Computed values

| Compound | Space group | Method | Remark | Result | observed |
|---|---|---|---|---|---|
| CuCo₂P₂O₈ | P1̄ | r²SCAN+U | the magnetic order is undecided | largest atom-resolved magnetic moment 2.59 μ_B; saturation magnetization 0.00 T; magnetic energy difference ΔE = E_other − E_FM (lowest-energy other order) -10 meV per magnetic atom | - |
| VCa₂O₃ | Immm | r²SCAN+U | - | largest atom-resolved magnetic moment 2.25 μ_B; saturation magnetization 0.00 T; magnetic energy difference ΔE = E_other − E_FM (lowest-energy other order) -79 meV per magnetic atom | - |
| GaFe₃N | R3̄m | r²SCAN | - | largest atom-resolved magnetic moment 2.22 μ_B; saturation magnetization 0.00 T; magnitude of the spin polarization at the Fermi level 0.00 %; magnetic energy difference ΔE = E_other − E_FM (lowest-energy other order) -14 meV per magnetic atom | - |
| Fe3Ge2 | R-3m | r²SCAN | - | largest atom-resolved magnetic moment 2.46 μ_B; saturation magnetization 0.00 T; magnitude of the spin polarization at the Fermi level 0.00 %; magnetic energy difference ΔE = E_other − E_FM (lowest-energy other order) -7 meV per magnetic atom | Fe1.5Ge (alloy, Ni2In type, P63/mmc): saturation moment per atom = 0.84 μB |